DFT results

According to B2GP-PLYP-D3(BJ)//ωB97X-D3(BJ), the gas-phase dissociative ionization e⁻ + AlCl2(SMe) → AlCl2 + SMe⁺ + 2 e⁻ (remark: not checked against measurements) has a thermodynamic energy threshold E_thr at 0 K of 12.88 eV.
According to B2GP-PLYP-D3(BJ)//ωB97X-D3(BJ), the gas-phase dissociative ionization e⁻ + Rh(thd)(CO) → Rh(thd) + CO⁺ + 2 e⁻ (thd: 2,2,6,6-tetramethyl-3,5-heptanedionato) (remark: not checked against measurements; a ground state's spin is unsure) has a thermodynamic energy threshold E_thr at 0 K of 16.57 eV.
According to r²SCAN-D4//ωB97X-D3(BJ), the gas-phase dissociative ionization e⁻ + SiMe2(OiPr) → SiMe2 + OiPr⁺ (rearranged) + 2 e⁻ (remark: not checked against measurements) has a thermodynamic energy threshold E_thr at 0 K of 9.62 eV.
According to ωB97M-V//ωB97X-D3(BJ), the gas-phase dissociative electron attachment e⁻ + NiH(acac) → NiH + acac⁻ (acac: acetylacetonato) (remark: not checked against measurements) has a thermodynamic energy threshold E_thr at 0 K of 0.73 eV.
At the r²SCAN-D4//ωB97X-D3(BJ) level, the process ScH3(g) + e⁻ → ScH2(g) + H⁺(g) + 2e⁻ (remark: not checked against measurements) shows a thermodynamic energy threshold E_thr at 0 K of 16.51 eV.
At the PBE0-D3(BJ)//ωB97X-D3(BJ) level, the gas-phase dissociative electron attachment e⁻ + SiCpH → SiCp⁻ (rearranged) + H (remark: not checked against measurements; a ground state's spin is unsure) shows a thermodynamic energy threshold E_thr at 0 K of 2.35 eV.
According to PBE0-D3(BJ)//ωB97X-D3(BJ), the PF3⁻ + Co(CO)(NO) fragmentation channel in DEA to gaseous Co(CO)(NO)(PF3) (remark: not checked against measurements) has a thermodynamic energy threshold E_thr at 0 K of 1.49 eV.
According to ωB97M-V//ωB97X-D3(BJ), dissociative electron attachment to gas-phase NbCl4(NCO) yielding NbCl3(NCO)⁻ + Cl (remark: not checked against measurements; far from the other functionals) has a thermodynamic energy threshold E_thr at 0 K of 0.13 eV.
According to r²SCAN-D4//ωB97X-D3(BJ), the gas-phase dissociative electron attachment e⁻ + InMe(NMe2)2 → InMe(NMe2) + NMe2⁻ (remark: not checked against measurements) has a thermodynamic energy threshold E_thr at 0 K of 1.76 eV.
At the ωB97M-V//ωB97X-D3(BJ) level, the gas-phase dissociative electron attachment e⁻ + GaMe2(NHtBu) → GaMe(NHtBu)⁻ + CH3 (remark: not checked against measurements) shows a thermodynamic energy threshold E_thr at 0 K of 2.01 eV.
At the r²SCAN-D4//ωB97X-D3(BJ) level, the gas-phase ion-pair formation e⁻ + SeHBr → SeBr⁺ + H⁻ + e⁻ (remark: not checked against measurements) shows a thermodynamic energy threshold E_thr at 0 K of 11.24 eV.
At the PBE0-D3(BJ)//ωB97X-D3(BJ) level, the gas-phase dissociative ionization e⁻ + Mo(cod)(CO)2 → Mo(CO)2⁺ + cod + 2 e⁻ (cod: 1,5-cyclooctadiene) (remark: not checked against measurements) shows a thermodynamic energy threshold E_thr at 0 K of 10.07 eV.
According to CCSD(T)//ωB97X-D3(BJ), electron-impact ion-pair formation from gas-phase CuCl(OH) giving Cu(OH)⁺ and Cl⁻ (remark: not checked against measurements) has a thermodynamic energy threshold E_thr at 0 K of 8.84 eV.
At the B2GP-PLYP-D3(BJ)//ωB97X-D3(BJ) level, the reaction In(NCO)(g) + e⁻ → In(g) + NCO⁺(g) + 2e⁻ (remark: not checked against measurements) shows a thermodynamic energy threshold E_thr at 0 K of 16.04 eV.
According to CCSD(T)//ωB97X-D3(BJ), the gas-phase dissociative ionization e⁻ + HfMe3 → HfMe2 + CH3⁺ + 2 e⁻ (remark: not checked against measurements; the spin-orbit correction may lower a closed shell slightly too much) has a thermodynamic energy threshold E_thr at 0 K of 12.73 eV.
At the ωB97M-V//ωB97X-D3(BJ) level, the gas-phase dissociative electron attachment e⁻ + AuMe(PMe3) → Au(PMe3) + CH3⁻ (remark: not checked against measurements) shows a thermodynamic energy threshold E_thr at 0 K of 3.23 eV.
At the PBE0-D3(BJ)//ωB97X-D3(BJ) level, electron-impact ion-pair formation from gas-phase SiClBrI giving SiClI⁺ and Br⁻ (remark: not checked against measurements) shows a thermodynamic energy threshold E_thr at 0 K of 8.10 eV.
According to r²SCAN-D4//ωB97X-D3(BJ), the gas-phase dissociative electron attachment e⁻ + Ge(CH2Ph)Cl3 → GeCl3⁻ + CH2Ph (remark: not checked against measurements) has a thermodynamic energy threshold E_thr at 0 K of -1.19 eV.
At the CCSD(T)//ωB97X-D3(BJ) level, the gas-phase dissociative ionization e⁻ + ZrMeCl3 → ZrMeCl2 + Cl⁺ + 2 e⁻ (remark: not checked against measurements) shows a thermodynamic energy threshold E_thr at 0 K of 18.02 eV.
At the ωB97M-V//ωB97X-D3(BJ) level, the ionizing electron–HC3N collision producing C2H + CN⁺ + 2e in the gas phase (parent molecule: cyanoacetylene) shows a thermodynamic energy threshold E_thr at 0 K of 20.74 eV.
According to r²SCAN-D4//ωB97X-D3(BJ), the gas-phase dissociative ionization e⁻ + HfCp(OH)2 → HfCp(OH) + OH⁺ + 2 e⁻ (remark: not checked against measurements) has a thermodynamic energy threshold E_thr at 0 K of 18.59 eV.
According to r²SCAN-D4//ωB97X-D3(BJ), dissociative electron attachment to gas-phase CoOI2 yielding CoOI⁻ + I (remark: not checked against measurements; a ground state's spin is unsure; an electronic state is unsure) has a thermodynamic energy threshold E_thr at 0 K of -1.77 eV.
At the B2GP-PLYP-D3(BJ)//ωB97X-D3(BJ) level, the gas-phase dissociative ionization e⁻ + TiCl3(acac) → TiCl3⁺ + acac + 2 e⁻ (acac: acetylacetonato) (remark: not checked against measurements) shows a thermodynamic energy threshold E_thr at 0 K of 12.87 eV.
According to r²SCAN-D4//ωB97X-D3(BJ), the gas-phase dissociative electron attachment e⁻ + Mo(EtCp)2H2 → Mo(EtCp)H2⁻ + EtCp (remark: not checked against measurements; the double hybrid and the other functionals disagree; a ground state's spin is unsure) has a thermodynamic energy threshold E_thr at 0 K of 3.65 eV.
According to PBE0-D3(BJ)//ωB97X-D3(BJ), the gas-phase ion-pair formation e⁻ + ZrCl3(Me-amd) → ZrCl3⁺ + Me-amd⁻ + e⁻ (Me-amd: N,N'-dimethylacetamidinato) (remark: not checked against measurements) has a thermodynamic energy threshold E_thr at 0 K of 10.88 eV.
According to r²SCAN-D4//ωB97X-D3(BJ), the Ni(OH) + F⁻ channel of DEA to gaseous NiF(OH) (remark: not checked against measurements) has a thermodynamic energy threshold E_thr at 0 K of 2.03 eV.
At the r²SCAN-D4//ωB97X-D3(BJ) level, the gas-phase dissociative electron attachment e⁻ + AgCp → Ag + Cp⁻ (remark: not checked against measurements) shows a thermodynamic energy threshold E_thr at 0 K of -0.23 eV.
According to ωB97M-V//ωB97X-D3(BJ), the gas-phase dissociative ionization e⁻ + InCl(NEtMe) → InCl + NEtMe⁺ (rearranged) + 2 e⁻ (remark: not checked against measurements) has a thermodynamic energy threshold E_thr at 0 K of 5.70 eV.
At the ωB97M-V//ωB97X-D3(BJ) level, the ionizing electron–Pt(OH)2 collision producing Pt(OH) + OH⁺ + 2e in the gas phase (remark: not checked against measurements; a ground state's spin is unsure) shows a thermodynamic energy threshold E_thr at 0 K of 16.47 eV.
At the ωB97M-V//ωB97X-D3(BJ) level, the gas-phase ion-pair formation e⁻ + GaMe2(nBu) → GaMe2⁺ + nBu⁻ + e⁻ (remark: not checked against measurements) shows a thermodynamic energy threshold E_thr at 0 K of 8.99 eV.
According to ωB97M-V//ωB97X-D3(BJ), electron-attachment-induced dissociation of gaseous AuF into F⁻ and a neutral gold atom (remark: not checked against measurements) has a thermodynamic energy threshold E_thr at 0 K of -0.27 eV.
According to ωB97M-V//ωB97X-D3(BJ), the gas-phase dissociative ionization e⁻ + TeMe(SMe) → Te(SMe)⁺ + CH3 + 2 e⁻ (remark: not checked against measurements; a ground state's spin is unsure) has a thermodynamic energy threshold E_thr at 0 K of 10.36 eV.